Calculated properties

cubic Rb$_{3}$AgBa$_{4}$Hf$_{4}$Nb$_{4}$O$_{24}$ in P$\bar{4}$3m, temperature: 300
functional: Boltzmann equation in PET-MAD, on a structure that the potential relaxed and DFT didn't
four-phonon scattering rate normalized to the total rate for heat-carrying phonons at room temperature (BTE with MLP force constants): 9.1 %
MLIP-BTE mean free path Λ$_{50}$ at 50% thermal conductivity accumulation at room temperature: 5.5 nm
aa component of the lattice thermal conductivity tensor at room temperature (phonon Boltzmann equation, ML interatomic potential): 3.46 W m⁻¹ K⁻¹
BTE-calculated LTC along the b axis at room temperature using a machine-learning force field (MLFF): 3.46 W m⁻¹ K⁻¹
lattice thermal conductivity κ$_{L}$ in the c direction at room temperature from the phonon BTE with a machine learning interatomic potential: 3.46 W m⁻¹ K⁻¹

monoclinic Na$_{2}$PbNiO$_{4}$ in C2/m, temperature: 300
functional: Boltzmann equation in PET-OMat, on a structure that the potential relaxed and DFT didn't
four-phonon scattering rate normalized to the total rate for heat-carrying phonons at room temperature (BTE with MLP force constants): 3.1 %
MLIP-BTE mean free path Λ$_{50}$ at 50% thermal conductivity accumulation at room temperature: 34.4 nm
aa component of the lattice thermal conductivity tensor at room temperature (phonon Boltzmann equation, ML interatomic potential): 3.36 W m⁻¹ K⁻¹
BTE-calculated LTC along the b axis at room temperature using a machine-learning force field (MLFF): 3.39 W m⁻¹ K⁻¹
lattice thermal conductivity κ$_{L}$ in the c direction at room temperature from the phonon BTE with a machine learning interatomic potential: 3.14 W m⁻¹ K⁻¹

Mg7NiO8 in P4/mmm, temperature: 300, grain: 20
functional: Boltzmann equation in PET-OMat, on a structure that the potential relaxed and DFT didn't
four-phonon scattering rate normalized to the total rate for heat-carrying phonons at room temperature (BTE with MLP force constants): 7.3 %
MLIP-BTE mean free path Λ$_{50}$ at 50% thermal conductivity accumulation at room temperature: 34.1 nm
aa component of the lattice thermal conductivity tensor at room temperature (phonon Boltzmann equation, ML interatomic potential): 24.29 W m⁻¹ K⁻¹
BTE-calculated LTC along the b axis at room temperature using a machine-learning force field (MLFF): 24.29 W m⁻¹ K⁻¹
lattice thermal conductivity κ$_{L}$ in the c direction at room temperature from the phonon BTE with a machine learning interatomic potential: 22.31 W m⁻¹ K⁻¹
κ$_{l}$,avg (grain size 20 nm, 300 K, MLIP-BTE): 9.75 W m⁻¹ K⁻¹

tetragonal Cu$_{10}$HgZn$_{4}$Ge$_{5}$Te$_{20}$ in I$\bar{4}$, temperature: 300
functional: Boltzmann equation in PET-MAD, on a structure that the potential relaxed and DFT didn't
four-phonon scattering rate normalized to the total rate for heat-carrying phonons at room temperature (BTE with MLP force constants): 12.9 %
MLIP-BTE mean free path Λ$_{50}$ at 50% thermal conductivity accumulation at room temperature: 117.0 nm
aa component of the lattice thermal conductivity tensor at room temperature (phonon Boltzmann equation, ML interatomic potential): 3.71 W m⁻¹ K⁻¹
BTE-calculated LTC along the b axis at room temperature using a machine-learning force field (MLFF): 3.71 W m⁻¹ K⁻¹
lattice thermal conductivity κ$_{L}$ in the c direction at room temperature from the phonon BTE with a machine learning interatomic potential: 3.64 W m⁻¹ K⁻¹

Ca2LaTaO6 in P21, temperature: 300
functional: Boltzmann equation in PET-MAD, on a structure that the potential relaxed and DFT didn't
four-phonon scattering rate normalized to the total rate for heat-carrying phonons at room temperature (BTE with MLP force constants): 13.9 %
MLIP-BTE mean free path Λ$_{50}$ at 50% thermal conductivity accumulation at room temperature: 14.5 nm
aa component of the lattice thermal conductivity tensor at room temperature (phonon Boltzmann equation, ML interatomic potential): 1.87 W m⁻¹ K⁻¹
BTE-calculated LTC along the b axis at room temperature using a machine-learning force field (MLFF): 1.57 W m⁻¹ K⁻¹
lattice thermal conductivity κ$_{L}$ in the c direction at room temperature from the phonon BTE with a machine learning interatomic potential: 1.70 W m⁻¹ K⁻¹

tetragonal Hf$_{4}$Zr$_{6}$Rh$_{9}$AuGe$_{2}$Bi$_{8}$ in P$\bar{4}$, temperature: 300
functional: Boltzmann equation in PET-MAD, on a structure that the potential relaxed and DFT didn't
four-phonon scattering rate normalized to the total rate for heat-carrying phonons at room temperature (BTE with MLP force constants): 2.6 %
MLIP-BTE mean free path Λ$_{50}$ at 50% thermal conductivity accumulation at room temperature: 75.3 nm
aa component of the lattice thermal conductivity tensor at room temperature (phonon Boltzmann equation, ML interatomic potential): 4.31 W m⁻¹ K⁻¹
BTE-calculated LTC along the b axis at room temperature using a machine-learning force field (MLFF): 4.31 W m⁻¹ K⁻¹
lattice thermal conductivity κ$_{L}$ in the c direction at room temperature from the phonon BTE with a machine learning interatomic potential: 5.36 W m⁻¹ K⁻¹

trigonal Ta$_{9}$Ir$_{8}$AuZnGe$_{8}$ in P31m, temperature: 300
functional: Boltzmann equation in PET-MAD, on a structure that the potential relaxed and DFT didn't
four-phonon scattering rate normalized to the total rate for heat-carrying phonons at room temperature (BTE with MLP force constants): 2.6 %
MLIP-BTE mean free path Λ$_{50}$ at 50% thermal conductivity accumulation at room temperature: 97.7 nm
aa component of the lattice thermal conductivity tensor at room temperature (phonon Boltzmann equation, ML interatomic potential): 14.01 W m⁻¹ K⁻¹
BTE-calculated LTC along the b axis at room temperature using a machine-learning force field (MLFF): 14.01 W m⁻¹ K⁻¹
lattice thermal conductivity κ$_{L}$ in the c direction at room temperature from the phonon BTE with a machine learning interatomic potential: 14.41 W m⁻¹ K⁻¹

cubic K$_{3}$AgBa$_{4}$Zr$_{4}$Nb$_{4}$O$_{24}$ in P$\bar{4}$3m, temperature: 300
functional: Boltzmann equation in PET-MAD, on a structure that the potential relaxed and DFT didn't
four-phonon scattering rate normalized to the total rate for heat-carrying phonons at room temperature (BTE with MLP force constants): 13.0 %
MLIP-BTE mean free path Λ$_{50}$ at 50% thermal conductivity accumulation at room temperature: 3.1 nm
aa component of the lattice thermal conductivity tensor at room temperature (phonon Boltzmann equation, ML interatomic potential): 3.65 W m⁻¹ K⁻¹
BTE-calculated LTC along the b axis at room temperature using a machine-learning force field (MLFF): 3.65 W m⁻¹ K⁻¹
lattice thermal conductivity κ$_{L}$ in the c direction at room temperature from the phonon BTE with a machine learning interatomic potential: 3.65 W m⁻¹ K⁻¹

monoclinic TlBaLaSc$_{2}$Se$_{2}$S$_{4}$ in Cc, temperature: 300
functional: Boltzmann equation in PET-MAD, on a structure that the potential relaxed and DFT didn't
four-phonon scattering rate normalized to the total rate for heat-carrying phonons at room temperature (BTE with MLP force constants): 15.5 %
MLIP-BTE mean free path Λ$_{50}$ at 50% thermal conductivity accumulation at room temperature: 10.3 nm
aa component of the lattice thermal conductivity tensor at room temperature (phonon Boltzmann equation, ML interatomic potential): 0.55 W m⁻¹ K⁻¹
lattice thermal conductivity κ$_{L}$ in the c direction at room temperature from the phonon BTE with a machine learning interatomic potential: 0.66 W m⁻¹ K⁻¹

SrWSiN4 in P63, temperature: 300
functional: Boltzmann equation in PET-MAD, on a structure that the potential relaxed and DFT didn't
four-phonon scattering rate normalized to the total rate for heat-carrying phonons at room temperature (BTE with MLP force constants): 12.6 %
MLIP-BTE mean free path Λ$_{50}$ at 50% thermal conductivity accumulation at room temperature: 3.1 nm
lattice thermal conductivity κ$_{L}$ in the c direction at room temperature from the phonon BTE with a machine learning interatomic potential: 1.60 W m⁻¹ K⁻¹

cubic Zn$_{2}$W$_{3}$O$_{8}$ in P2$_{1}$3, temperature: 300, grain: 50
functional: Boltzmann equation in PET-MAD, on a structure that the potential relaxed and DFT didn't
four-phonon scattering rate normalized to the total rate for heat-carrying phonons at room temperature (BTE with MLP force constants): 4.5 %
MLIP-BTE mean free path Λ$_{50}$ at 50% thermal conductivity accumulation at room temperature: 127.5 nm
aa component of the lattice thermal conductivity tensor at room temperature (phonon Boltzmann equation, ML interatomic potential): 7.41 W m⁻¹ K⁻¹
BTE-calculated LTC along the b axis at room temperature using a machine-learning force field (MLFF): 7.41 W m⁻¹ K⁻¹
lattice thermal conductivity κ$_{L}$ in the c direction at room temperature from the phonon BTE with a machine learning interatomic potential: 7.41 W m⁻¹ K⁻¹
κ$_{l}$,avg (grain size 50 nm, 300 K, MLIP-BTE): 2.54 W m⁻¹ K⁻¹

ZnIn3SnP5 in C222, temperature: 300
functional: Boltzmann equation in PET-MAD, on a structure that the potential relaxed and DFT didn't
four-phonon scattering rate normalized to the total rate for heat-carrying phonons at room temperature (BTE with MLP force constants): 22.8 %
MLIP-BTE mean free path Λ$_{50}$ at 50% thermal conductivity accumulation at room temperature: 365.3 nm
aa component of the lattice thermal conductivity tensor at room temperature (phonon Boltzmann equation, ML interatomic potential): 25.56 W m⁻¹ K⁻¹
BTE-calculated LTC along the b axis at room temperature using a machine-learning force field (MLFF): 29.14 W m⁻¹ K⁻¹
lattice thermal conductivity κ$_{L}$ in the c direction at room temperature from the phonon BTE with a machine learning interatomic potential: 31.07 W m⁻¹ K⁻¹

orthorhombic LiLuMg$_{4}$S$_{6}$ in Fddd, temperature: 300
functional: Boltzmann equation in PET-MAD, on a structure that the potential relaxed and DFT didn't
four-phonon scattering rate normalized to the total rate for heat-carrying phonons at room temperature (BTE with MLP force constants): 8.0 %
MLIP-BTE mean free path Λ$_{50}$ at 50% thermal conductivity accumulation at room temperature: 95.6 nm
aa component of the lattice thermal conductivity tensor at room temperature (phonon Boltzmann equation, ML interatomic potential): 4.03 W m⁻¹ K⁻¹
BTE-calculated LTC along the b axis at room temperature using a machine-learning force field (MLFF): 3.42 W m⁻¹ K⁻¹
lattice thermal conductivity κ$_{L}$ in the c direction at room temperature from the phonon BTE with a machine learning interatomic potential: 4.03 W m⁻¹ K⁻¹

monoclinic Sr$_{6}$La$_{2}$Al$_{4}$O$_{15}$ in Cc, temperature: 300
functional: Boltzmann equation in PET-MAD, on a structure that the potential relaxed and DFT didn't
four-phonon scattering rate normalized to the total rate for heat-carrying phonons at room temperature (BTE with MLP force constants): 16.8 %
MLIP-BTE mean free path Λ$_{50}$ at 50% thermal conductivity accumulation at room temperature: 5.3 nm
aa component of the lattice thermal conductivity tensor at room temperature (phonon Boltzmann equation, ML interatomic potential): 0.88 W m⁻¹ K⁻¹
lattice thermal conductivity κ$_{L}$ in the c direction at room temperature from the phonon BTE with a machine learning interatomic potential: 0.99 W m⁻¹ K⁻¹

Hf4Zr6Co9AuSn2Bi8 in P-4, temperature: 300
functional: Boltzmann equation in PET-MAD, on a structure that the potential relaxed and DFT didn't
four-phonon scattering rate normalized to the total rate for heat-carrying phonons at room temperature (BTE with MLP force constants): 3.1 %
MLIP-BTE mean free path Λ$_{50}$ at 50% thermal conductivity accumulation at room temperature: 53.7 nm
aa component of the lattice thermal conductivity tensor at room temperature (phonon Boltzmann equation, ML interatomic potential): 5.02 W m⁻¹ K⁻¹
BTE-calculated LTC along the b axis at room temperature using a machine-learning force field (MLFF): 5.02 W m⁻¹ K⁻¹
lattice thermal conductivity κ$_{L}$ in the c direction at room temperature from the phonon BTE with a machine learning interatomic potential: 7.69 W m⁻¹ K⁻¹